DFT results

rubidium carbonate (space group P6_3/mcm) by r2SCAN => crystallographic density D_x 3.713 g/cm³, mean NN distance 1.838 Å, a-axis lattice constant 5.756 Å, unit-cell parameter c 7.200 Å, average Rb-site bond length (6 nearest neighbors) 2.914 Å [measured: Rb2CO3 (P21/c): density 3.47 g/cm³]
barium titanium lead oxide (Ba2TiPbO6) (space group Amm2) by PBEsol => formation energy from the elements -2.5 eV per atom